Computed values

Task: estimate the LDA result for Cd6Se5Te (R3, #146) (-2% [0001] uniaxial strain).
Answer: total energy per atom referenced to zero strain 2.314 meV atom⁻¹ and uniaxial normal stress (compression negative) -1.218 GPa

Task: estimate the PET-OMat-S (machine-learned potential) result for Cu2NiCo2 (P3m1, #156) (-0.75% [0001] uniaxial strain).
Answer: total energy per atom referenced to zero strain 0.510 meV atom⁻¹ and uniaxial normal stress (compression negative) -1.945 GPa

Q: What does PBE give for Cs2SeBr6 (Fm-3m, #225) ((001) biaxial strain, ε = -0.5%)?
A: The total energy per atom referenced to zero strain is 0.122 meV atom⁻¹ and the mean in-plane stress (negative in compression) is -0.115 GPa.

Q: What does MACE-MPA-0 (machine-learned potential) give for a sheet of TiZrNTe2 (+0.75% biaxial strain in its plane)?
A: The total energy per atom referenced to zero strain is 1.066 meV atom⁻¹ and the average in-plane stress (tensile positive) is 1.098 N/m.